First-principles data

| Compound | Space group | System | Theory | Remark | Result |
|---|---|---|---|---|---|
| ordered Sn0.5Ge0.5S0.25Se0.75 | Pm, no. 6 | superlattice period 4 + 4 | LDA | - | hole mass (harmonic mean over directions) 0.310 m_e |
| BiSbO4 (bismuth antimonate) | I4_1/a, no. 88 | - | WC | - | hole mass (harmonic mean over directions) 1.290 m_e |
| ZnGa2S4 (zinc thiogallate) | P-42m, no. 111 | - | HLE17 | doubtful | hole mass (harmonic mean over directions) 0.714 m_e |
| ordered Cs0.5K0.5AuCl4 | P-1, no. 2 | superlattice period 2 + 2 | GGA-PBEsol | doubtful | hole mass (harmonic mean over directions) 5.036 m_e |
| Cu2C2N2SeS | P3m1 | 2 + 2 superlattice | GGA-PBEsol | - | hole mass (harmonic mean over directions) 0.620 m_e |
| Re2AlGaSi2 | P21/m | 2 + 2 superlattice | r²SCAN-L | doubtful | hole mass (harmonic mean over directions) 0.255 m_e |
| As2 C1 Cs1 K1 | C2/m, no. 12 | superlattice period 2 + 2 | HSE | - | hole mass (harmonic mean over directions) 1.076 m_e |
| K1 Na1 Te1 | P4/nmm, no. 129 | - | r²SCAN | doubtful | hole mass (harmonic mean over directions) 0.807 m_e |
| Ag1 Cd1 La1 P2 | P3m1, no. 156 | - | GGA-PBEsol | - | hole mass (harmonic mean over directions) 0.238 m_e |
| ordered RbTe0.5Se0.5S2 | P1, no. 1 | - | HSE | doubtful | hole mass (harmonic mean over directions) 1.659 m_e |
| Cd1 Cu2 Ge1 S2 Se2 | Fmm2, no. 42 | superlattice period 1 + 1 | HLE17 | - | hole mass (harmonic mean over directions) 0.473 m_e |
| ordered SnSbO2I0.5Cl0.5 | Amm2, no. 38 | - | GGA-PBEsol | doubtful: it relaxed to a cell whose proportions differ from the given one's by over 8% | hole mass (harmonic mean over directions) 0.803 m_e; shear modulus (Hill average) 26.09 GPa; Young's modulus (Hill average) 65.30 GPa; highest zone-centre vibration of the computed cell 509.9 cm⁻¹; Poisson's ratio (Hill average) 0.252; longitudinal speed of sound in a polycrystal 3.580 km/s |
| ordered Sr0.5Ca0.5AgP | P-3m1, no. 164 | - | HSE | - | hole mass (harmonic mean over directions) 0.125 m_e |
| wurtzite-derived Zn2PN3 | - | - | r²SCAN | - | hole mass (harmonic mean over directions) 0.847 m_e |
| Br2 I1 La1 | P2_1/m, no. 11 | - | r²SCAN | - | hole mass (harmonic mean over directions) 0.979 m_e |
| HfO2 (hafnia) | Pmn2_1, no. 31 | - | PBEsol+SOC | doubtful | hole mass (harmonic mean over directions) 3.293 m_e |